DFT results

CdZn3S2Te2 (Cmm2), -1% biaxial strain in the (010) plane / PBE+D3 / E(ε) − E(0) 1.456 meV per atom / mean in-plane normal stress in the tension-positive convention -0.888 GPa
ordered Hf0.5Zr0.5Si (P21/c, #14), uniaxial ε_[001] = +3%, ε⊥ = 0 / PET-MAD-S 1.6 (machine-learned potential) / E(ε) − E(0) 11.60 meV per atom / applied uniaxial stress (σ > 0 for tension) 6.978 GPa
InScO3 (C2/m), +1% biaxial strain in the (010) plane / PBE / E(ε) − E(0) 1.975 meV per atom / mean in-plane normal stress in the tension-positive convention 2.680 GPa
ordered CdTe0.5Se0.5 (P-4m2, #115), -4.5% (001) biaxial strain / PBE / E(ε) − E(0) 18.79 meV per atom / mean in-plane normal stress in the tension-positive convention -2.073 GPa
Fe9Pt2Ge (Cmmm, #65), uniaxial ε_[100] = -1.5%, ε⊥ = 0 / PET-OMat-S (machine-learned potential) / E(ε) − E(0) 2.039 meV per atom / applied uniaxial stress (σ > 0 for tension) -3.541 GPa
rutile HfO2 (P42/mnm), -3% uniaxial strain along [100], other dimensions held / CHGNet 0.3.0 (machine-learned potential) / E(ε) − E(0) 9.316 meV per atom / applied uniaxial stress (σ > 0 for tension) -7.989 GPa
LaScTa2O8 (Cm), -1% uniaxial strain along [100] / MACE-MPA-0 (machine-learned potential) / E(ε) − E(0) 0.459 meV per atom / applied uniaxial stress (σ > 0 for tension) -1.060 GPa
InAlGa2As2Bi2 (Pm, #6), [001], [010] shear strain component = +2.4% / PET-OMat-S+D3(BJ) (machine-learned potential) / E(ε) − E(0) 1.098 meV per atom / shear stress τ 0.532 GPa
TaNb2VO10 (Amm2, #38), +1% (100) biaxial strain / PBEsol / E(ε) − E(0) 1.888 meV per atom / mean in-plane normal stress in the tension-positive convention 2.088 GPa
zinc-blende CdS (F-43m, #216), +3% (001) biaxial strain / PBE / E(ε) − E(0) 6.528 meV per atom / mean in-plane normal stress in the tension-positive convention 1.321 GPa
SrFeCO2 (P4/mmm), +1.5% uniaxial strain along [001] / CHGNet 0.3.0 (machine-learned potential) / E(ε) − E(0) 1.810 meV per atom / applied uniaxial stress (σ > 0 for tension) 2.892 GPa
Sn2GeSeTe2 (P-3m1, #164), -1.6% (0001) biaxial strain / PET-OMAD-S (machine-learned potential) / E(ε) − E(0) 2.333 meV per atom / mean in-plane normal stress in the tension-positive convention -0.886 GPa
ordered Ga0.75Al0.25As (P3m1, #156), under uniaxial strain of +2.4% in the [0001] direction / r2SCAN / E(ε) − E(0) 6.004 meV per atom / applied uniaxial stress (σ > 0 for tension) 3.541 GPa
zinc-blende ZnTe, +1.6% (001) biaxial strain / rSCAN / E(ε) − E(0) 2.682 meV per atom / mean in-plane normal stress in the tension-positive convention 1.063 GPa
SrCaTa2O6 (Imm2, #44), -2.4% (001) biaxial strain / PET-OMAD-S (machine-learned potential) / E(ε) − E(0) 11.49 meV per atom / mean in-plane normal stress in the tension-positive convention -6.354 GPa
Pt2NCl (P-4m2, #115), +1.6% (001) biaxial strain / PET-OMat-S (machine-learned potential) / E(ε) − E(0) 3.079 meV per atom / mean in-plane normal stress in the tension-positive convention 1.886 GPa
ordered Hf0.25Ti0.75O2 (C2/m, #12), +1% (100) biaxial strain / GFN1-xTB (tight binding) / E(ε) − E(0) 1.450 meV per atom / mean in-plane normal stress in the tension-positive convention 2.396 GPa
Fe2Pt3Pd3 (P4mm, #99), +1.6% (001) biaxial strain / PBEsol (remark: doubtful) / E(ε) − E(0) 5.638 meV per atom
ordered Hf0.8Zr0.2N (I4/m, #87), -0.8% (001) biaxial strain / PET-OMAD-S (machine-learned potential) / E(ε) − E(0) 3.088 meV per atom / mean in-plane normal stress in the tension-positive convention -5.450 GPa
SiC (P3m1, #156), -0.75% (0001) biaxial strain / PBE / E(ε) − E(0) 2.216 meV per atom / mean in-plane normal stress in the tension-positive convention -4.490 GPa
alpha-Si3N4, -3.6% (0001) biaxial strain / GFN1-xTB (tight binding) / E(ε) − E(0) 32.83 meV per atom / mean in-plane normal stress in the tension-positive convention -12.92 GPa
InGaAl3As5 (R3m, #160), +1.5% biaxial strain in (0001), no Poisson relaxation / PBE / E(ε) − E(0) 5.103 meV per atom / mean in-plane normal stress in the tension-positive convention 2.131 GPa
baddeleyite-type TiO2, +3% biaxial strain in (100), no Poisson relaxation / HSE06 (remark: doubtful: it includes the strain energy of another functional's geometry) / E(ε) − E(0) 14.05 meV per atom
ordered GeS0.5Se0.5 (Pmn21, #31), +2.4% biaxial strain in (010), no Poisson relaxation / rev-vdW-DF2 / E(ε) − E(0) 6.908 meV per atom / mean in-plane normal stress in the tension-positive convention 2.082 GPa
ZnCd5Te6 (P31m, #157), +2% biaxial strain in (0001), no Poisson relaxation / PET-MAD-S 1.6 (machine-learned potential) / E(ε) − E(0) 7.153 meV per atom / mean in-plane normal stress in the tension-positive convention 1.627 GPa
InGaAl2O6 (Cm, #8), -2% (010) biaxial strain / PBEsol / E(ε) − E(0) 8.822 meV per atom / mean in-plane normal stress in the tension-positive convention -6.535 GPa
w-BN (P63mc, #186), +2% (10-10) biaxial strain / PET-OMat-S (machine-learned potential) / E(ε) − E(0) 13.82 meV per atom / mean in-plane normal stress in the tension-positive convention 17.90 GPa
RuCuAl2 (Cmmm, #65), -1.5% biaxial strain in (100), no Poisson relaxation / PBEsol (remark: doubtful) / E(ε) − E(0) 7.699 meV per atom
CaOsO3 (I4/mcm, #140), under uniaxial strain of +2.25% in the [110] direction / PET-MAD-S 1.6 (machine-learned potential) / E(ε) − E(0) 3.257 meV per atom / applied uniaxial stress (σ > 0 for tension) 3.868 GPa
KGe3P3 (Pmc21), -1.2% biaxial strain in the (001) plane / LDA / E(ε) − E(0) 1.919 meV per atom / mean in-plane normal stress in the tension-positive convention -1.014 GPa
NbFeSb (F-43m, #216), [001], [110] shear strain component = +4.5% / PBEsol / E(ε) − E(0) 7.875 meV per atom / shear stress τ 3.290 GPa
osbornite (TiN), uniaxial ε_[001] = +3%, ε⊥ = 0 / GFN1-xTB (tight binding) / E(ε) − E(0) 9.930 meV per atom / applied uniaxial stress (σ > 0 for tension) 9.870 GPa